[r2SCAN+rVV10] amorphous Sn–Zr–Mg–Ga–O (13.3 at.% Sn, 9.6 at.% Zr, 7.4 at.% Mg, 6.6 at.% Ga and 63.1 at.% O) (remark: a learned potential made the glass): high-frequency dielectric constant = 3.94, static dielectric constant (electronic + ionic) = 16.0
[r2SCAN+rVV10] amorphous Sn45Zn21Ga20Zr14 oxide (remark: a learned potential made the glass): high-frequency dielectric constant = 4.19, static dielectric constant (electronic + ionic) = 15.4
[r2SCAN+rVV10] amorphous Hf77Ta17Al6 oxide (remark: a learned potential made the glass): high-frequency dielectric constant = 4.30, static dielectric constant (electronic + ionic) = 19.6
[r2SCAN+rVV10] amorphous GeSe (atomic ratio Ge:Se = 17:83) (remark: a learned potential made the glass): high-frequency dielectric constant = 6.54, static dielectric constant (electronic + ionic) = 8.21
[r2SCAN+rVV10] amorphous Hf–Ti–Al–Zr–O (14.4 at.% Hf, 10.6 at.% Ti, 5.1 at.% Al, 4.1 at.% Zr and 65.8 at.% O) (remark: a learned potential made the glass): high-frequency dielectric constant = 4.54, static dielectric constant (electronic + ionic) = 20.7
[r2SCAN+rVV10] amorphous Ge43Se40Te17 (remark: a learned potential made the glass): high-frequency dielectric constant = 10.7, static dielectric constant (electronic + ionic) = 18.7
[r2SCAN+rVV10] amorphous Ga34In33Zn33 oxide (remark: a learned potential made the glass): high-frequency dielectric constant = 4.06, static dielectric constant (electronic + ionic) = 14.4
[r2SCAN+rVV10] amorphous Al71Si16Ba8Sr5 oxide (remark: a learned potential made the glass): high-frequency dielectric constant = 2.70, static dielectric constant (electronic + ionic) = 8.51
[r2SCAN+rVV10] amorphous Si–Ba–O (23.4 at.% Si, 14.9 at.% Ba and 61.7 at.% O) (remark: a learned potential made the glass): high-frequency dielectric constant = 2.67, static dielectric constant (electronic + ionic) = 9.78
[r2SCAN+rVV10] amorphous Si–B–Li–O (24.1 at.% Si, 9.1 at.% B, 3.3 at.% Li and 63.5 at.% O) (remark: a learned potential made the glass; the cells have voids): high-frequency dielectric constant = 2.18, static dielectric constant (electronic + ionic) = 4.21
[r2SCAN+rVV10] amorphous Ta52Sc26Hf17Si5 oxide (remark: a learned potential made the glass): high-frequency dielectric constant = 4.31, static dielectric constant (electronic + ionic) = 20.3
[r2SCAN+rVV10] amorphous Zr–Y–Ti–O (20.4 at.% Zr, 7.3 at.% Y, 6.9 at.% Ti and 65.5 at.% O) (remark: a learned potential made the glass): high-frequency dielectric constant = 4.75, static dielectric constant (electronic + ionic) = 25.1
[r2SCAN+rVV10] amorphous Al–Si–Sc–O–N (26.1 at.% Al, 10.9 at.% Si, 6.5 at.% Sc, 28.3 at.% O and 28.3 at.% N) (remark: a learned potential made the glass): high-frequency dielectric constant = 3.80, static dielectric constant (electronic + ionic) = 11.1
[r2SCAN+rVV10] amorphous As33Se53S14 (remark: a learned potential made the glass): high-frequency dielectric constant = 7.73, static dielectric constant (electronic + ionic) = 11.0
[r2SCAN+rVV10] amorphous AsSbSe (atomic ratio As:Sb:Se = 13:34:53) (remark: a learned potential made the glass): high-frequency dielectric constant = 11.2, static dielectric constant (electronic + ionic) = 23.7
[r2SCAN+rVV10] amorphous Si94B6 oxynitride with 82% N (remark: a learned potential made the glass): high-frequency dielectric constant = 3.79, static dielectric constant (electronic + ionic) = 7.74